PW91 run on TaIn in Pm-3m, #221 finished: N(E) within ~0.4 eV of E_F = 1.028 states/eV per atom, mixing energy relative to Ta and In in the Im-3m structure = 509.7 meV/atom
DFT (PBE) run on CdSnTe3 in R3m, #160, Sn-site vanadium, substitution level 1/7 finished: N(E) within ~0.4 eV of E_F = 0.604 states/eV per atom, degree of spin polarisation around E_F = 0.70 %, net spin magnetisation per cell = 1.784 μB, maximum spin magnetic moment on a single atom = 1.600 μB
DFT (r2SCAN) run on NbSiC2 in P3m1, N substituting for C (next to 3 Nb and 1 Si), 25% N finished: N(E) within ~0.4 eV of E_F = 0.348 states/eV per atom
DFT (r2SCAN) run on Mg6CuSb in Amm2, In substituting for Mg (next to 10 Mg and 2 Sb), 8.33% In finished: N(E) within ~0.4 eV of E_F = 0.307 states/eV per atom
DFT (PBEsol) run on Ba2Mn3As2O2 in I-4m2 finished: N(E) within ~0.4 eV of E_F = 0.379 states/eV per atom, maximum spin magnetic moment on a single atom = 3.425 μB
DFT (r2SCAN) run on MgTiCo6C2 in P4/mmm, #123, neutral vacancy on the C sublattice (V(C)), simulation box of 40 atoms finished: N(E) within ~0.4 eV of E_F = 0.546 states/eV per atom, degree of spin polarisation around E_F = -1.63 %, net spin magnetisation per cell = 15.45 μB, maximum spin magnetic moment on a single atom = 1.336 μB
DFT (PBEsol) run on PtGe2 in Pnnm, #58 finished: N(E) within ~0.4 eV of E_F = 0.362 states/eV per atom
r²SCAN+D3(BJ) run on ordered MoSe0.5Te1.5 in Pm, #6, Te-site Bi (Bi(Te)) (site 3 of 6), 16.7% Bi substitution finished: N(E) within ~0.4 eV of E_F = 0.410 states/eV per atom